Simulation summary

Q: What does HSE06 give for InGa3P2As2 [R3m, no. 160] (shear strain of +3.38% between the [0001] and [1-100] directions)?
A: The nearest-neighbor distance averaged over all atoms is 2.428 Å, the shortest P nearest-neighbour distance is 2.370 Å and the longest P bond length in the first coordination shell is 2.550 Å.

Task: estimate the HSE06 result for Cd3PbSe4 [R3m, no. 160] (fixed Cd3HgSe4 cell).
Answer: nearest-neighbor distance averaged over all atoms 2.634 Å and average of the 4 shortest interatomic distances from the Pb site 2.868 Å

Q: What does r2SCAN give for RbNaTeCl6 [P312, no. 149] (fixed RbNaTeBr6 cell)?
A: The nearest-neighbor distance averaged over all atoms is 2.726 Å and the average of the 2 shortest interatomic distances from the Cl site is 2.759 Å.

Task: estimate the r2SCAN result for NbGe [P63/mmc] (on the lattice of HfGe).
Answer: nearest-neighbor distance averaged over all atoms 2.712 Å and average of the 6 shortest interatomic distances from the Nb site 2.712 Å

Q: What does HSE06 give for Pb3GeS4 [R-3m, no. 166] (fixed Pb3SnS4 cell)?
A: The nearest-neighbor distance averaged over all atoms is 2.945 Å and the average of the 6 shortest interatomic distances from the Ge site is 2.836 Å.

Q: What does r2SCAN give for V2CGe MAX phase (shear strain of +1.12% between the [1-100] and [11-20] directions)?
A: The nearest-neighbor distance averaged over all atoms is 2.172 Å, the shortest V nearest-neighbour distance is 2.028 Å and the longest V bond length in the first coordination shell is 2.041 Å.

Task: estimate the PBEsol result for MgSc3Mn2 [P4/mmm, no. 123] (fixed MgSc3Ru2 cell).
Answer: nearest-neighbor distance averaged over all atoms 2.816 Å and average of the 8 shortest interatomic distances from the Mn site 2.739 Å

Task: estimate the r2SCAN+D3(BJ) result for Zr2S3Te [P3m1] (on the lattice of Pt2S3Te).
Answer: nearest-neighbor distance averaged over all atoms 2.547 Å and average of the 6 shortest interatomic distances from the Zr site 2.576 Å

Q: What does PBEsol give for CsKAl2Pb2 [P4mm] (on the lattice of CsKIn2Pb2)?
A: The nearest-neighbor distance averaged over all atoms is 3.201 Å and the average of the 4 shortest interatomic distances from the Al site is 2.956 Å.

Q: What does r2SCAN give for δ-Al3Ni2 [P-3m1, no. 164] (shear strain of +2.25% between the [0001] and [11-20] directions)?
A: The nearest-neighbor distance averaged over all atoms is 2.414 Å, the shortest Ni nearest-neighbour distance is 2.410 Å and the longest Ni bond length in the first coordination shell is 2.731 Å.

Q: What does r2SCAN give for FePdPt2 [P4/mmm, no. 123] (uniaxially strained by +1.5% along [110], zero transverse strain)?
A: The nearest-neighbor distance averaged over all atoms is 2.748 Å, the shortest Fe nearest-neighbour distance is 2.748 Å and the longest Fe bond length in the first coordination shell is 2.789 Å.

Q: What does r2SCAN give for Cs2La2ZnCdSe6 [Amm2, no. 38] (fixed Cs2La2ZnCdTe6 cell)?
A: The nearest-neighbor distance averaged over all atoms is 2.901 Å and the average distance from the Se site to its first coordination shell is 2.769 Å.

Task: estimate the r2SCAN result for GaAlBP3 [Imm2] (on the lattice of GaAlBAs3).
Answer: nearest-neighbor distance averaged over all atoms 2.302 Å and average of the 4 shortest interatomic distances from the P site 2.340 Å

Task: estimate the r2SCAN result for W3Ru [Immm] (on the lattice of V3Ru).
Answer: nearest-neighbor distance averaged over all atoms 2.544 Å and average of the 8 shortest interatomic distances from the W site 2.569 Å

Q: What does r2SCAN give for indium orthoniobate [F-43m, no. 216] (fixed YNbO4 cell)?
A: The nearest-neighbor distance averaged over all atoms is 1.908 Å and the average of the 4 shortest interatomic distances from the In site is 2.102 Å.

Task: estimate the HSE06 result for MgCdTe2 [R3m, no. 160] (uniaxially strained by -3% along [0001], zero transverse strain).
Answer: nearest-neighbor distance averaged over all atoms 2.774 Å, shortest Te nearest-neighbour distance 2.755 Å and longest Te bond length in the first coordination shell 2.813 Å